DFT results

We ran transition-state theory on PBEsol with r2SCAN+rVV10's prefactor on a single indium adatom at an A-type step, with its square microfacet, on Cu(111) (remark: the same calculation in r2SCAN+rVV10 missed its lab check on barriers; only a scale, as the barrier is under 3 kT) and found that its step-edge diffusion hop rate per path along the lower side of the step at 400 °C is 1.2e+11 s⁻¹.

We ran transition-state theory on RPBE with r2SCAN+rVV10's prefactor on a single Co adatom at an A step (with a square microfacet) of Ag(111) (remark: the same calculation in r2SCAN+rVV10 missed its lab check on barriers) and found that its step-edge diffusion hop rate per path along the lower side of the step at 25 °C is 4.9e+06 s⁻¹, its step-edge diffusion hop rate per path along the lower side of the step at 100 °C is 7.5e+07 s⁻¹, its step-edge diffusion hop rate per path along the lower side of the step at 250 °C is 1.7e+09 s⁻¹ and its step-edge diffusion hop rate per path along the lower side of the step at 400 °C is 9.5e+09 s⁻¹.

We ran transition-state theory on PBEsol with r2SCAN+rVV10's prefactor on an isolated Au adatom at the B-type step (triangular microfacet) on Os(0001) (remark: the same calculation in r2SCAN+rVV10 missed its lab check on barriers) and found that its step-edge diffusion hop rate per path along the lower side of the step at 25 °C is 2400 s⁻¹, its step-edge diffusion hop rate per path along the lower side of the step at 100 °C is 130000 s⁻¹, its step-edge diffusion hop rate per path along the lower side of the step at 250 °C is 1.3e+07 s⁻¹ and its step-edge diffusion hop rate per path along the lower side of the step at 400 °C is 1.6e+08 s⁻¹.

When a single tungsten adatom at an A-type step, with its square microfacet, on Zn(0001) is calculated with transition-state theory on r2SCAN+rVV10 (remark: this method missed its lab check on barriers; the adatom is metastable, as it's lower once it enters or rearranges the surface; the adatom is partly embedded, or the surface buckles under it; probably depends on the cell's size; the prefactor is assumed, and may be tenfold off), the step-edge diffusion hop rate per path along the lower side of the step at 25 °C is 1.3e-06 s⁻¹, the step-edge diffusion hop rate per path along the lower side of the step at 100 °C is 0.0093 s⁻¹, the step-edge diffusion hop rate per path along the lower side of the step at 250 °C is 250 s⁻¹ and the step-edge diffusion hop rate per path along the lower side of the step at 400 °C is 75000 s⁻¹.

We ran transition-state theory on r2SCAN+rVV10 on a single Al adatom at an A step (with a square microfacet) of Ir(111) (remark: this method missed its lab check on barriers) and found that its step-edge diffusion hop rate per path along the lower side of the step at 25 °C is 0.028 s⁻¹, its step-edge diffusion hop rate per path along the lower side of the step at 100 °C is 23 s⁻¹, its step-edge diffusion hop rate per path along the lower side of the step at 250 °C is 47000 s⁻¹ and its step-edge diffusion hop rate per path along the lower side of the step at 400 °C is 3.2e+06 s⁻¹.

We ran transition-state theory on r2SCAN+rVV10 with RPBE's prefactor on a single iridium adatom at an A-type step, with its square microfacet, on Ni(111) (remark: this method missed its lab check on barriers) and found that its step-edge diffusion hop rate per path along the lower side of the step at 25 °C is 5.3 s⁻¹, its step-edge diffusion hop rate per path along the lower side of the step at 100 °C is 1200 s⁻¹, its step-edge diffusion hop rate per path along the lower side of the step at 250 °C is 590000 s⁻¹ and its step-edge diffusion hop rate per path along the lower side of the step at 400 °C is 1.8e+07 s⁻¹.

When an isolated Pd adatom at the B-type step (triangular microfacet) on Ti(0001) is calculated with transition-state theory on r2SCAN+rVV10 with PBEsol's prefactor (remark: this method missed its lab check on barriers), the step-edge diffusion hop rate per path along the lower side of the step at 25 °C is 5.6e+10 s⁻¹.

When a single Rh adatom at an A step (with a square microfacet) of Pt(111) is calculated with transition-state theory on r2SCAN+rVV10 with PBEsol's prefactor (remark: this method missed its lab check on barriers; functionals disagree on its spin; the slab's magnetism may be an artefact), the step-edge diffusion hop rate per path along the lower side of the step at 25 °C is 0.31 s⁻¹, the step-edge diffusion hop rate per path along the lower side of the step at 100 °C is 140 s⁻¹, the step-edge diffusion hop rate per path along the lower side of the step at 250 °C is 150000 s⁻¹ and the step-edge diffusion hop rate per path along the lower side of the step at 400 °C is 7.2e+06 s⁻¹.

We ran transition-state theory on PBEsol with r2SCAN+rVV10's prefactor on an isolated Ru adatom at the B-type step (triangular microfacet) on Re(0001) (remark: the same calculation in r2SCAN+rVV10 missed its lab check on barriers) and found that its step-edge diffusion hop rate per path along the lower side of the step at 25 °C is 200 s⁻¹, its step-edge diffusion hop rate per path along the lower side of the step at 100 °C is 20000 s⁻¹, its step-edge diffusion hop rate per path along the lower side of the step at 250 °C is 3.6e+06 s⁻¹ and its step-edge diffusion hop rate per path along the lower side of the step at 400 °C is 6.5e+07 s⁻¹.